clean (110) surface of tungsten, reaction Hf(NEtMe)4 → C12H31HfN4* + H* (by C-H scission; Hf(NEtMe)4 = tetrakis(ethylmethylamido)hafnium) at a full inhibitor layer of aniline (bound by aniline → C6H6N* + ½ H2; 2.0 per nm²), less one molecule per cell,, 1.48 nm² of surface per supercell by rev-vdW-DF2//r2SCAN+rVV10 (remark: not checked against measurements) -> energy of the adsorbed products relative to the separated reactants -2.18 eV